Simulation summary

TASK predicts that PbFBr [C2/m] (remark: doubtful) has a hole effective mass (harmonic mean over directions) of 1.260 m_0.
r²SCAN+SOC predicts that MgZnLa2In2 [Cmme] has a D(E) averaged from about 0.4 eV below to about 0.4 eV above E_F of 0.857 states/eV per atom and a ΔE relative to the Immm configuration of 12.60 meV atom⁻¹.